DFT results

Within HSE06, Zn4P6N12S (#217) (-3% uniaxial strain along [111]) (remark: doubtful) is found to have a hole effective mass mh* harmonically averaged over directions of 1.878 m0.
MnIrZn4 (#12) (+1.5% uniaxial strain along [100], other dimensions held) was studied in HSE06, where its N(E) within ~0.4 eV of EF equals 0.164 states/eV per atom and its maximum local spin moment equals 4.280 μ_B.
Zr2CoSb (#11) was studied in r2SCAN, where its a-axis lattice constant equals 5.655 Å, its lattice constant b equals 3.773 Å, its cell length c equals 7.802 Å, its crystal density equals 7.620 g/cm³, its ⟨dNN⟩ equals 2.627 Å and its interaxial angle β in the conventional cell equals 108.1 deg.
Within HSE06, Ca3In2O6 (I4/mmm) is found to have a computed smallest direct gap of 3.457 eV.
Within LDA, hcp Pt is found to have a N(E) within ~0.2 eV of EF of 1.774 states/eV per atom.
ordered HfPtS1.5Se2.5 (#156) was studied in HSE12s, where its computed smallest direct gap equals 1.622 eV.
Hg3Zn2S5 (I-4m2) was studied in r2SCAN, where its V/N equals 23.3 A^3/atom.
Within r2SCAN, Rh3Co4Ni (#25) is found to have an E_form of 0.02 eV atom⁻¹.
Bi2Sc2O (#123) (at 8 GPa) was studied in r2SCAN, where its N(E) within ~0.2 eV of EF equals 0.696 states/eV per atom.
Within LDA, rocksalt NaCl (#225) (+2.25% biaxial strain in the (110) plane) is found to have a computed band-gap energy of 4.87 eV. As measured, unstrained NaCl (Fm-3m) has a band gap of 9.0 eV (approximate, optical absorption).
Within PBEsol, Cu4As6N12O (#217) is found to have a V/N of 12.8 A^3/atom.
Within r2SCAN, Mn2NiZnC (#123) (spins up-up-down) (remark: doubtful) is found to have an energy relative to the ferromagnetically initialized state of -33.43 meV per Mn atom.